DFT results

PbSbAsO6 [P312, #149] by PBE → hole effective mass mh* harmonically averaged over directions 0.675 mₑ, VRH shear modulus G 47.47 GPa, Young's modulus E in the Hill approximation 123.4 GPa, largest normal-mode wavenumber at the simulation cell's Brillouin-zone center 653.5 cm⁻¹, PbSb2O6–PbAs2O6 mixing energy (P-31m endmembers as reference) 12.95 meV/atom, ν_VRH 0.300
(100)-oriented NiPdGeSi surface [Pmn21, #31], 3.4 Å film by r2SCAN → density of states within about 0.2 eV of the Fermi energy 0.503 states/eV per atom
silver indium disulfide (AgInS2) [Ama2, #40] by SevenNet-0+D3(BJ) (machine-learned potential) → formation energy from the elements -0.44 eV per atom
Cr4O4BrCl3, sheet by PBE+U → magnetic moment 1.00 Bohr magnetons per atom